Simulation summary

gaseous GeCl(OH), name: chloro(hydroxo)germanium by ωB97M-V//ωB97X-D3(BJ) -> contribution of germanium 4p atomic orbitals to the molecular orbital holding the excess electron in the relaxed anion 85 %, contribution of oxygen 2p atomic orbitals to the molecular orbital holding the excess electron in the relaxed anion 8 %, contribution of chlorine 3p atomic orbitals to the molecular orbital holding the excess electron in the relaxed anion 4 %, root-mean-square orbital radius r_rms of the excess electron (relaxed anion) 2.0 Å